DFT results

We ran HSE06 hybrid DFT on O-site N near the a-HfO<sub>2</sub>/a-InGa<sub>3</sub>Zn<sub>2</sub>O<sub>8</sub> interface (d = 2.3 Å from interface 1 into a-InGa<sub>3</sub>Zn<sub>2</sub>O<sub>8</sub>, first shell 2 Ga / 1 In) (remark: one site in one model; a metastable level; the glass itself may hold the carrier; includes a wider rearrangement of the stack; not converged with the cell's size; its depth differs with its charge; this method missed its lab check) and found that its +4/+3 trap level above the valence band edge of amorphous InGa<sub>3</sub>Zn<sub>2</sub>O<sub>8</sub> is 2.37 eV, its trap depth below the conduction band of amorphous InGa<sub>3</sub>Zn<sub>2</sub>O<sub>8</sub>, +4/+3 transition is 0.49 eV, its +4/+3 trap level above the valence band edge of amorphous HfO<sub>2</sub> is 1.88 eV, its trap depth below the conduction band of amorphous HfO<sub>2</sub>, +4/+3 transition is 3.67 eV and its +4/0 trap level above the valence band edge of amorphous InGa<sub>3</sub>Zn<sub>2</sub>O<sub>8</sub> is 2.31 eV.

We ran HSE06 hybrid DFT on Al-site La near the a-Al<sub>2</sub>O<sub>3</sub>/a-InGa<sub>3</sub>Zn<sub>2</sub>O<sub>8</sub> interface (distance to interface 1 = 0.4 Å, in a-InGa<sub>3</sub>Zn<sub>2</sub>O<sub>8</sub>, O coordination number 5) (remark: one site in one model; includes a wider rearrangement of the stack; involves a charge at which the stack's own anions bond to each other; not converged with the cell's size) and found that its +2/0 trap level above the valence band edge of amorphous InGa<sub>3</sub>Zn<sub>2</sub>O<sub>8</sub> is 1.71 eV, its trap depth below the conduction band of amorphous InGa<sub>3</sub>Zn<sub>2</sub>O<sub>8</sub>, +2/0 transition is 1.15 eV, its +2/0 trap level above the valence band edge of amorphous Al<sub>2</sub>O<sub>3</sub> is 1.45 eV and its trap depth below the conduction band of amorphous Al<sub>2</sub>O<sub>3</sub>, +2/0 transition is 3.99 eV.